## LiPZn (110) (F-43m, #216), 10.2 Å thick film
r²SCAN+D3(BJ) results
ionization potential (IP): 4.20 eV

## AlO3Y (R32, #155), substitutional Ca on the Y site, substitution level 1/8
GGA-PBEsol results
theoretical maximum gap around the Fermi energy: 4.133 eV
theoretical electronic gap between occupied and empty levels: 0.000 eV

## WC-type MoN (11-20), 5.7 Å thick film
r²SCAN results
E_vac − EF: 4.40 eV
measured: MoN (phase not stated): work function = 5.33 eV (capacitor top electrode material)

## CN3Ta2W2 (Fmm2, #42)
MACE-MPA-0 (machine-learned potential) results
volume: 10.4 A^3/atom